Calculated properties

GeCl4 adsorbed on Si0.5Ge0.5(100)-(2×1), with one H on each dimer atom, coverage 0.82 per nm², intact by rev-vdW-DF2//r²SCAN+rVV10 (remark: not checked against measurements; one random arrangement of the alloy; at best metastable, as a reacted form is lower in r2SCAN+rVV10) -> adsorption energy, negative when adsorption is favourable -0.32 eV
the fcc Ir(111) / 4 atomic planes of bcc Mo(110) / fcc Ir(111) junction, listed from the bottom up, matched at 15:14:15 surface cells, strained by up to 1.4%, each crystal's close-packed rows turned from the last one's by 11° then 11°, the two leads aligned by PBEsol+SOC + Landauer transport (remark: the same calculation in r2SCAN missed its lab check on sharp joins of pure metals; an idealized interface) -> ASR (area-specific resistance) 1.68 fΩ m², mean reflection coefficient for electrons 75.1 %, ballistic Landauer conductance per unit area 0.4480 ×10¹⁵ S/m²
6-cation-layer brookite TiO$_{2}$(100) slab in vacuum, indexed on a 9.2 × 5.4 × 5.1 Å cell, with 4 H2O taken up on each face per 28 Å² cell by HSE06 on r²SCAN+rVV10 geometries (remark: not checked against measurements; these methods wrongly put other TiO2 phases below rutile) -> 0 K formation energy E$_{f}$ relative to bulk rutile (P42/mnm) and H$_{2}$O(g) -256.7 meV per cation, excess energy of the underlying bulk polymorph over bulk rutile (P42/mnm) -41.7 meV per cation
isolated neutral I–Re atom pair, lowest electronic state found, head-on collision, by centre-of-mass energy by scalar-relativistic ωB97M-V (remark: not checked against measurements) -> r$_{min}$(E = 300 eV) 1.013 angstrom, r$_{min}$(E = 1000 eV) 0.756 angstrom, r$_{min}$(E = 3000 eV) 0.557 angstrom
AlN, C$_\text{i}$ center by DD-RSH-CAM -> minimum C–N interatomic distance in charge state +4 1.34 angstrom, minimum C–N interatomic distance in charge state +2 1.16 angstrom, minimum C–N interatomic distance in charge state +1 1.23 angstrom, minimum C–N interatomic distance in charge state 0 1.31 angstrom, minimum C–N interatomic distance in charge state -1 1.41 angstrom, minimum C–N interatomic distance in charge state -2 1.53 angstrom
β-Si3N4 (P63/m), interstitial O, charge +1, spin 1/2, about C1 symmetry by PBEsol on HSE06 geometries -> sum of N atomic spin populations 0.76 electrons, sum of O atomic spin populations 0.20 electrons, sum of Si atomic spin populations 0.04 electrons
amorphous phase of In-Ga-Zn-O with 2:1:1 cation stoichiometry, nearest metal to an H on metal at interstitial H (charge -1) by LAK ΔSCF on r²SCAN geometries (remark: not checked against measurements; a learned potential made the glass; without the cell's charged background, about 0.2 eV higher per unit of positive charge; some sites include a lasting rearrangement of the glass; most sites probably have a lower form) -> highest Zn 2p core-level shift among 10 Zn sites, relative to the mean Zn 2p binding energy of the defect-free film 0.22 eV
a-Al$_{2}$O$_{3}$ (7.2 OH/nm²), reaction O-H* + Mo(PhEt)2 → O-Mo(PhEt)(PhEt·H)* (Mo(PhEt)2 = bis(ethylbenzene)molybdenum) at a full inhibitor layer of acetylacetone (enol) (bound by Hacac + OH* → C5H7O2* + H2O; 3.6 per nm²), less one molecule per cell,, 1.11 nm² cell, gas at 10 Pa by transition-state theory on rev-vdW-DF2//r²SCAN+rVV10 (remark: not checked against measurements; a lower path may exist; an unconfirmed saddle; crowded by its periodic images; one patch of a glass that a learned potential made; the slab has a lower form; with estimated vibrations) -> log10 of the surface reaction rate constant relative to the adsorbed state, k in s⁻¹, T = 250 °C -17.4
the reaction CCH2CH2C* → 2 CH2C* on Ir(111) by harmonic transition-state theory on RPBE//rev-vdW-DF2 -> 200 °C forward rate constant, log10(k/s⁻¹) -1.6, 300 °C forward rate constant, log10(k/s⁻¹) 1.2, 400 °C forward rate constant, log10(k/s⁻¹) 3.1, log10 of the backward rate constant in site⁻¹ s⁻¹ at 300 °C and unit coverages 1.9
gaseous Te(SiMe3)⁻, anion of: (trimethylsilyl)tellurium by ωB97M-V//ωB97X-D3(BJ) -> spin degeneracy of the electronic ground state 1
gaseous SnH(OMe), name: hydrido(methoxo)tin by binary-encounter-Bethe (BEB) theory on Hartree-Fock orbitals with an ωB97M-V threshold (remark: not checked against measurements) -> peak electron-impact total ionization cross section (TICS) 8.86 Å², electron energy at the ionization cross section maximum 68 eV
gas-phase electron-impact dissociative ionization e + YCl$_{3}$(AsH$_{3}$) → YCl$_{2}$(AsH$_{3}$)⁺ + Cl + 2e by CCSD(T)//ωB97X-D3(BJ) (remark: not checked against measurements) -> thermochemical threshold at 0 K 11.34 eV